Computed values

formula & system & method & remark & IR band intensity per simulation cell (sum over both field directions parallel to the surface) [km/mol] \\
\hline
low-cristobalite SiO$_{2}$(101) (single-silanol coverage: 4.9 nm⁻²) & band of the Si-O stretch of O bonded to Mo and Si (mixed with the Mo-O stretch of O bonded to Mo and Si; one mode per cell) at the reacting site after the step O-MoOCl3* + NH3 → O-MoOCl2(NH2)* + HCl (earlier: MoOCl4 binds at O-H and loses Cl as HCl), 1.6 nm² cell & PBEsol & not checked against measurements; the product may have lower forms; rough, from few k-points & 150 \\